First-principles data

According to RPBE//rev-vdW-DF2, Br atom transfer from adsorbed SiHBr to the Si-terminated Mo3Si(110) surface, leaving SiH* (remark: not checked against measurements) has a surface reaction energy ΔE, each adsorbate in its own cell of 0.10 eV.